r2SCAN molecular dynamics run on Si(100)(2×1) with H–Si–Si–H dimers after taking up 0.8 × 10¹⁴ HF/cm², recoil ejection of H from the surface, PKA: H with 1 H–Si bond to the surface, depth from topmost atom: 0.01 Å, direction: outward normal, cell: 1.18 nm², temperature: 0 K (remark: this method missed its lab check on differences between elements' cohesive energies; from the kinematics of one elastic head-on hit from behind, so not a sputtering threshold) finished: minimum He ion energy to give the threshold recoil = 5.61 eV, minimum Ne ion energy to give the threshold recoil = 19.9 eV, minimum Ar ion energy to give the threshold recoil = 37.6 eV, minimum Kr ion energy to give the threshold recoil = 76.8 eV, minimum Xe ion energy to give the threshold recoil = 119 eV, minimum electron energy to give the threshold recoil = 1.66 keV
r2SCAN molecular dynamics run on adsorbate-free AlN(10-10), recoil ejection of Al from the surface, Al recoil at polar 50° from the outward normal, random open azimuth, Al 0.21 Å below the topmost atom with 3 bonds to surface N atoms, 0.93 nm² slab cell, 0 K (remark: not checked against measurements; it probably has to squeeze past another atom; a weaker kick sends it skimming sideways, and might free it in the end; from the kinematics of one elastic head-on hit from behind, so not a sputtering threshold) finished: minimum He ion energy to give the threshold recoil = 49.3 eV, minimum Ne ion energy to give the threshold recoil = 22.6 eV, minimum Ar ion energy to give the threshold recoil = 23.0 eV, minimum Kr ion energy to give the threshold recoil = 30.1 eV, minimum Xe ion energy to give the threshold recoil = 39.2 eV, minimum electron energy to give the threshold recoil = 224 keV
r2SCAN molecular dynamics run on Si0.5Ge0.5(100)-(2×1), with one H on each dimer atom, recoil ejection of Si from the surface, kick along the outward normal to the Si atom, which has 3 Si-Ge and 1 Si-Si bonds to the surface and lies 2.69 Å below the highest atom, 1.22 nm² cell at 0 K (remark: not checked against measurements; it probably has to squeeze past another atom; from the kinematics of one elastic head-on hit from behind, so not a sputtering threshold) finished: minimum He ion energy to give the threshold recoil = 25.9 eV, minimum Ne ion energy to give the threshold recoil = 11.6 eV, minimum Ar ion energy to give the threshold recoil = 11.7 eV, minimum Kr ion energy to give the threshold recoil = 15.0 eV, minimum Xe ion energy to give the threshold recoil = 19.5 eV, minimum electron energy to give the threshold recoil = 128 keV
r2SCAN molecular dynamics run on reconstructed bare β-Ga2O3(010), recoil ejection of Ga from the surface, Ga recoil at polar 25° from the outward normal, random open azimuth, Ga 0.29 Å below the topmost atom with 4 bonds to surface O atoms, 1.37 nm² slab cell, 0 K (remark: not checked against measurements; a weaker kick sends it skimming sideways, and might free it in the end; from the kinematics of one elastic head-on hit from behind, so not a sputtering threshold) finished: minimum He ion energy to give the threshold recoil = 72.3 eV, minimum Ne ion energy to give the threshold recoil = 21.3 eV, minimum Ar ion energy to give the threshold recoil = 16.0 eV, minimum Kr ion energy to give the threshold recoil = 15.0 eV, minimum Xe ion energy to give the threshold recoil = 16.4 eV, minimum electron energy to give the threshold recoil = 351 keV
r2SCAN molecular dynamics run on clean Cu(110) + 8.4 Cl/nm², recoil ejection of Cl from the surface, Cl recoil perpendicular to and away from the surface, site 0.41 Å below the outermost atom, 3 Cl–Cu surface bonds, cell area 0.72 nm², 0 K (remark: this method missed its lab check on differences between elements' cohesive energies; from the kinematics of one elastic head-on hit from behind, so not a sputtering threshold) finished: minimum He ion energy to give the threshold recoil = 9.49 eV, minimum Ne ion energy to give the threshold recoil = 3.74 eV, minimum Ar ion energy to give the threshold recoil = 3.47 eV, minimum Kr ion energy to give the threshold recoil = 4.14 eV, minimum Xe ion energy to give the threshold recoil = 5.17 eV, minimum electron energy to give the threshold recoil = 53.1 keV
r2SCAN molecular dynamics run on TiN(100) with each replaced N exchanged for 2 O, 2.8 per nm², starting from the bare surface, recoil ejection of O from the surface, oxygen at the very top of the slab, attached through 1 O–Ti bond, recoiling perpendicularly outward, 0 K, 0.71 nm² cell (remark: not checked against measurements; from the kinematics of one elastic head-on hit from behind, so not a sputtering threshold) finished: minimum He ion energy to give the threshold recoil = 13.0 eV, minimum Ne ion energy to give the threshold recoil = 8.44 eV, minimum Ar ion energy to give the threshold recoil = 10.2 eV, minimum Kr ion energy to give the threshold recoil = 15.5 eV, minimum Xe ion energy to give the threshold recoil = 21.5 eV, minimum electron energy to give the threshold recoil = 57.5 keV
r2SCAN molecular dynamics run on initially bare cubic TaN(100), then modified (added F: 2.6 per nm²), recoil ejection of F from the surface, fluorine at the very top of the slab, attached through 1 F–Ta bond, recoiling perpendicularly outward, 0 K, 0.77 nm² cell (remark: not checked against measurements; the fragment may still share charge with the slab where its flight was stopped; from the kinematics of one elastic head-on hit from behind, so not a sputtering threshold) finished: minimum He ion energy to give the threshold recoil = 10.6 eV, minimum Ne ion energy to give the threshold recoil = 6.11 eV, minimum Ar ion energy to give the threshold recoil = 6.98 eV, minimum Kr ion energy to give the threshold recoil = 10.1 eV, minimum Xe ion energy to give the threshold recoil = 13.8 eV, minimum electron energy to give the threshold recoil = 50.3 keV
r2SCAN molecular dynamics run on bare (100) face of Ta, recoil ejection of Ta from the surface, outward normal recoil of the highest atom, an Ta with 9 Ta-Ta surface bonds, cell area 0.87 nm², 0 K (remark: this method missed its lab check on differences between elements' cohesive energies; from the kinematics of one elastic head-on hit from behind, so not a sputtering threshold) finished: minimum He ion energy to give the threshold recoil = 111 eV, minimum Ne ion energy to give the threshold recoil = 26.0 eV, minimum Ar ion energy to give the threshold recoil = 15.8 eV, minimum Kr ion energy to give the threshold recoil = 10.8 eV, minimum Xe ion energy to give the threshold recoil = 9.62 eV, minimum electron energy to give the threshold recoil = 514 keV